DFT results

Calculations on the reaction BH2OC(CH3)(CHC(CH3)(O))* → BHOC(CH3)(CHC(CH3)(O))* + H* on Ru(10-11) with r²SCAN+rVV10//rev-vdW-DF2 (remark: the same calculation in rev-vdW-DF2 missed its lab check; further bonds break past the saddle; the top lies below the separated reactants or products) yield an energy barrier for the surface reaction from the adsorbed initial state of -0.05 eV and an apparent activation energy relative to the gas-phase reactant of -3.50 eV.

With r²SCAN+rVV10//rev-vdW-DF2, we obtain for the decomposition of the AlI adsorbate to Al and I adatoms on molybdenum (111) (remark: the same calculation in rev-vdW-DF2 missed its lab check; the saddle is mainly another motion than the bond's breaking) an energy barrier for the surface reaction from the adsorbed initial state of 0.03 eV and an apparent activation energy relative to the gas-phase reactant of -4.43 eV.

Calculations on dissociation of adsorbed O2 into 2 adsorbed O atoms on Rh(111) at an O precoverage of 11.9 nm⁻² (1.01 nm² cell) with r²SCAN+rVV10//rev-vdW-DF2 (remark: the same calculation in rev-vdW-DF2 missed its lab check on clean surfaces' barriers; the slab's lower magnetic state isn't used) yield an energy barrier for the surface reaction from the adsorbed initial state of 0.48 eV, a transition-state energy relative to the separately adsorbed products of 2.26 eV and a difference in gas-referenced transition-state energy between the covered and clean surfaces (covered − clean) of 1.60 eV.